Calculated properties

MgMn2SbN (space group P4/mmm) by r2SCAN => energy of the lowest non-altermagnetic order relative to the lowest altermagnetic order -70.1 meV per magnetic atom